Computed values

ordered K0.5Li0.5CuBr2 (I222, No. 23) by HSE12s -> calculated energy gap 3.68 eV
(1 0 0) AgCd2AlS4 surface (I-42m, No. 121), 5.7 Å film by HSE -> calculated energy gap 2.48 eV